Calculated properties

DFT-PBEsol run on ScMoO2 (space group R-3m), (10-10) surface, 4.4 Å film finished: ⟨dNN⟩ = 1.955 Å, geometric slab thickness excluding atomic radii = 4.394 Å, closest atom–atom distance = 1.800 Å
DFT-PBEsol run on SnAuBa, slab model of the (11-20) surface, about 12 Å thick, with Pb for the outermost Sn finished: ⟨dNN⟩ = 2.981 Å, vertical height h between the lowest and highest atoms = 10.44 Å, first-neighbor distance from a substitutional site to the film's host atoms = 2.800 Å
DFT-PBEsol run on AlNi4Fe (space group C2/m), (100) face, 7.6 Å film finished: ⟨dNN⟩ = 2.414 Å, geometric slab thickness excluding atomic radii = 6.181 Å, closest atom–atom distance = 2.383 Å
DFT-HSE06 run on Hg2Cd3S3Se2 (space group C2), (100) face, 14.1 Å film finished: ⟨dNN⟩ = 2.481 Å, geometric slab thickness excluding atomic radii = 13.83 Å, closest atom–atom distance = 2.298 Å
DFT-PBEsol run on SnGe4Te5 (space group Cm), (010) face, 4.2 Å film finished: ⟨dNN⟩ = 2.778 Å, geometric slab thickness excluding atomic radii = 2.357 Å, closest atom–atom distance = 2.755 Å
DFT-r2SCAN run on AgAuBaGe2 (space group I-4m2), (100) face, 6.9 Å film finished: ⟨dNN⟩ = 2.740 Å, geometric slab thickness excluding atomic radii = 4.967 Å, closest atom–atom distance = 2.492 Å
DFT-HSE06 run on RaCd2As2 (space group P-3m1), (11-20) surface, 4.5 Å film finished: ⟨dNN⟩ = 2.786 Å, geometric slab thickness excluding atomic radii = 2.359 Å, closest atom–atom distance = 2.641 Å
DFT-PBEsol run on Mn2HoSi2 (space group I4/mmm), (100) face, 3.8 Å film finished: ⟨dNN⟩ = 2.452 Å, geometric slab thickness excluding atomic radii = 2.400 Å, closest atom–atom distance = 2.336 Å